{"compound": "zero-bias MIM junction of FE Hf₀.₅Zr₀.₅O₂(001) (Pca2_1) with W(110) on both sides", "system": "8 cation planes thick, ordered alloy, bcc W strained to fit the film, abrupt single-domain model, polarization counted from cubic fluorite, with Mo in place of the metal of the electrode's first plane at its top interface, polarized away from the top interface, at the interface that the polarization points away from", "method": "r2SCAN+rVV10", "remark": "not checked against measurements", "number of contacts per unit area between film O and electrode Mo atoms [per nm²]": 18.9, "shortest distance from a film oxygen atom to an electrode molybdenum atom [Å]": 2.06, "avg. contact length, film O to electrode Mo [Å]": 2.18, "number of contacts per unit area between film Zr and electrode Mo atoms [per nm²]": 13.9, "shortest distance from a film zirconium atom to an electrode molybdenum atom [Å]": 2.95, "avg. contact length, film Zr to electrode Mo [Å]": 3.42}
{"compound": "zero-bias MIM junction of FE ZrO₂(001) (Pca2_1) with Mo(110) on both sides", "system": "8 cation planes thick, bcc Mo strained to fit the film, abrupt single-domain model, polarization counted from cubic fluorite, with 1/2 F added for each outermost cation at its top interface, polarized toward the top interface, at the interface that the polarization points away from", "method": "r2SCAN+rVV10", "remark": "not checked against measurements", "number of contacts per unit area between film O and electrode Mo atoms [per nm²]": 18.8, "shortest distance from a film oxygen atom to an electrode molybdenum atom [Å]": 2.06, "avg. contact length, film O to electrode Mo [Å]": 2.18, "number of contacts per unit area between film Zr and electrode Mo atoms [per nm²]": 26.3, "shortest distance from a film zirconium atom to an electrode molybdenum atom [Å]": 2.93, "avg. contact length, film Zr to electrode Mo [Å]": 3.41}